Computed values

| Formula | Symmetry | Theory | E_f [eV atom⁻¹] |
|---|---|---|---|
| Li3MoO3Br3 | R3 | DFT (PBEsol) | -1.65 |
| Sn5C4O | R-3m | DFT (r2SCAN) | 0.80 |
| ZrFeC2 | P4/nmm | rVV10 | -0.35 |
| Al₄NP₂Sb | Ima2 | DFT (PBEsol) | -0.37 |